HSE06 predicts that CuGa$_{2}$O$_{2}$(AsO$_{4}$) (C2/c, No. 15) has a total magnetic moment per atom of 0.00 μB per atom.
r2SCAN predicts that LiFe$_{2}$Ir$_{4}$Ga (I4$_{1}$/amd, No. 141) has a total magnetic moment per atom of 1.05 μB per atom.
r2SCAN+rVV10 gives AuGa2AlAs2Te2 (P-4m2) a total magnetic moment per atom of 0.00 μB per atom.
r2SCAN+rVV10 predicts that Mg$_{3}$WN$_{4}$ (Pnma, No. 62) has a total magnetic moment per atom of 0.00 μB per atom.
r2SCAN+rVV10 gives ZnInGa$_{2}$AsS$_{4}$ (P1, No. 1) a total magnetic moment per atom of 0.00 μB per atom.
r2SCAN predicts that LaAl$_{3}$C$_{3}$ (P6$_{3}$/mmc, No. 194) has a total magnetic moment per atom of 0.00 μB per atom.
r2SCAN+rVV10 gives Sb$_{2}$Te$_{2}$S (R$\bar{3}$m, No. 166) a total magnetic moment per atom of 0.00 μB per atom.
r2SCAN gives NaAg3Ru2(SO4)6 (C2/m) a total magnetic moment per atom of 0.00 μB per atom.
PBEsol gives Sr2Bi2O7 (Imma) a total magnetic moment per atom of 0.00 μB per atom.
r2SCAN predicts that NiIr$_{2}$Sn$_{6}$ (Immm, No. 71) has a total magnetic moment per atom of 0.00 μB per atom.
r2SCAN predicts that Al$_{2}$Si$_{2}$O$_{7}$ (C2/c, No. 15) has a total magnetic moment per atom of 0.00 μB per atom.
r2SCAN+rVV10 predicts that Sc2FeSi (F-43m) has a total magnetic moment per atom of 0.00 μB per atom.
r2SCAN gives RuIr$_{2}$Ge$_{7}$ (I4/mmm, No. 139) a total magnetic moment per atom of 0.00 μB per atom.
r2SCAN+rVV10 gives InSnI$_{3}$ (R$\bar{3}$, No. 148) a total magnetic moment per atom of 0.00 μB per atom.
HSE06 predicts that Rb2CuAsSe4 (I-4) has a total magnetic moment per atom of 0.00 μB per atom.
r2SCAN gives Rb$_{2}$Cr$_{4}$O$_{13}$ (P2$_{1}$/c, No. 14) a total magnetic moment per atom of 0.00 μB per atom.
r2SCAN predicts that MgTa$_{2}$F$_{12}$ (I4$_{1}$/amd, No. 141) has a total magnetic moment per atom of 0.00 μB per atom.
HSE06 gives NaReO$_{3}$ (P2$_{1}$/m, No. 11) a total magnetic moment per atom of 0.00 μB per atom.
r2SCAN predicts that ZrCo$_{4}$Sn (F$\bar{4}$3m, No. 216) has a total magnetic moment per atom of 1.01 μB per atom.
r2SCAN gives lithium hexatitanate (Li$_{2}$Ti$_{6}$O$_{13}$) (C2/m, No. 12) a total magnetic moment per atom of 0.00 μB per atom.
r2SCAN predicts that Nb$_{2}$Si (Fddd, No. 70) has a total magnetic moment per atom of 0.00 μB per atom.
r2SCAN gives Zn$_{36}$SiSe$_{35}$ (P31m, No. 157) a total magnetic moment per atom of 0.00 μB per atom.
r2SCAN gives V$_{2}$B$_{5}$ (R$\bar{3}$m, No. 166) a total magnetic moment per atom of 0.00 μB per atom.
HSE06+D3 predicts that chalcopyrite beryllium silicon nitride has a total magnetic moment per atom of 0.00 μB per atom.
r2SCAN predicts that Ni$_{13}$Ir$_{8}$Si$_{2}$B$_{6}$ (Fm$\bar{3}$m, No. 225) has a total magnetic moment per atom of 0.16 μB per atom.
r2SCAN gives elpasolite Rb$_{2}$NaGaF$_{6}$ a total magnetic moment per atom of 0.00 μB per atom.
PBEsol predicts that Ti$_{8}$Pt$_{8}$Si$_{7}$As (F$\bar{4}$3m, No. 216) has a total magnetic moment per atom of 0.00 μB per atom.
r2SCAN gives Ho$_{2}$Ni$_{2}$Al (Immm, No. 71) (remark: 4f moments left out) a total magnetic moment per atom of 0.00 μB per atom.
PBEsol predicts that MgAs2O6 (P-31m) has a total magnetic moment per atom of 0.00 μB per atom.
r2SCAN+rVV10 gives ThRh$_{2}$As (Pnma, No. 62) a total magnetic moment per atom of 0.00 μB per atom.
r2SCAN+rVV10 gives Sn$_{3}$O$_{2}$Br$_{2}$ (Cmcm, No. 63) a total magnetic moment per atom of 0.00 μB per atom.
r2SCAN+rVV10 gives GaTaF$_{6}$ (P4$_{2}$/mcm, No. 132) a total magnetic moment per atom of 0.00 μB per atom.